Computed values

DFT-PBEsol run on marcasite-type ruthenium diarsenide, under uniaxial strain of +1.5% in the [010] direction, other dimensions fixed finished: average nearest-neighbor distance = 2.461 angstrom, distance from ruthenium to the closest atom in its first coordination shell = 2.461 angstrom, maximum first-shell bond length around ruthenium = 2.476 angstrom
DFT (LDA) run on CdHgSTe (P3m1), uniaxially strained by +1.5% along [11-20] finished: energy relative to the unstrained structure = 0.733 meV atom⁻¹, uniaxial normal stress (compression negative) = 0.579 GPa
DFT-PBE run on stannous oxide, nanosheet, uniaxial strain of +0.75% in the sheet plane, transverse to the shortest primitive vector finished: average nearest-neighbor distance = 2.253 angstrom, thickness between the outermost atoms = 2.359 angstrom, distance from oxygen to the closest atom in its first coordination shell = 2.253 angstrom, maximum first-shell bond length around oxygen = 2.262 angstrom, resulting in-plane strain in the transverse direction = -0.770 %
DFT-PBEsol run on BaCuTiO4 (I4mm), at 8 GPa finished: atomic volume = 12 Å³/atom
DFT-PBEsol run on Ge2SiN4 (I-42d) finished: theoretical bandgap = 2.6 eV
DFT-PBE run on Pt3NiSi4 (Pm), +3% biaxial strain in the (001) plane finished: a-axis length = 5.668 angstrom, cell parameter along the b axis = 3.678 angstrom, lattice parameter c = 5.775 angstrom, mass per unit volume = 10.43 g/cm3, average nearest-neighbor distance = 2.396 angstrom, distance from nickel to the closest atom in its first coordination shell = 2.371 angstrom
DFT (LDA) run on Ga2InSbAs2 (P3m1) finished: ΔHf = -0.2 eV per atom
DFT-PBE run on NiCu2Al (P2/m), +0.5% biaxial strain in the (001) plane (remark: doubtful) finished: direction-averaged in-plane stress σip (positive for tension) = 1.602 GPa
DFT-r2SCAN run on AlInO3 (Imma) finished: mass per unit volume = 6.335 g/cm3, average nearest-neighbor distance = 1.937 angstrom, a-axis length = 5.248 angstrom, cell parameter along the b axis = 7.493 angstrom, lattice parameter c = 5.061 angstrom, In-site bond length averaged over the 5 nearest neighbours = 2.181 angstrom
DFT-r2SCAN run on TiTaHfO6 (Imm2) finished: a-axis length = 3.519 angstrom, cell parameter along the b axis = 4.960 angstrom, lattice parameter c = 10.47 angstrom, mass per unit volume = 9.147 g/cm3, average nearest-neighbor distance = 2.109 angstrom
DFT-r2SCAN run on NaCl-type silver(I) iodide finished: mass per unit volume = 6.793 g/cm3, average nearest-neighbor distance = 3.062 angstrom, a-axis length = 6.123 angstrom, I-site bond length averaged over the 6 nearest neighbours = 3.062 angstrom [expt.: AgI (α (hexagonal), P63mc): density = 5.683 g/cm³ (303 K)]
DFT-PBE run on NbLaBa2O6 (Fm-3m), using the Ba2LuNbO6 cell parameters finished: Poisson's ratio (Voigt–Reuss–Hill average) = 0.342, longitudinal wave velocity of the polycrystalline aggregate = 6.581 km s⁻¹, shear sound speed (polycrystalline) = 3.229 km s⁻¹, elastic Debye temperature θD = 437.9 K
DFT-PBE run on TaSbO5 (Cmcm) (remark: without LO-TO splitting) finished: top zone-centre optical mode = 917 cm⁻¹
PET-OMat-S (machine-learned potential) run on Co6Fe (R-3m), +1.5% equibiaxial strain in (0001) finished: energy relative to the unstrained structure = 5.776 meV atom⁻¹, direction-averaged in-plane stress σip (positive for tension) = 5.422 GPa
DFT-PBE run on GaNO4 (P3221), on the lattice of AlNO4 finished: average nearest-neighbor distance = 1.465 angstrom, Ga-site bond length averaged over the 4 nearest neighbours = 1.886 angstrom
MACE-MPA-0 (machine-learned potential) run on Nb3HfO8 (Immm), -2% equibiaxial strain in (001) finished: energy relative to the unstrained structure = 15.43 meV atom⁻¹, direction-averaged in-plane stress σip (positive for tension) = -10.64 GPa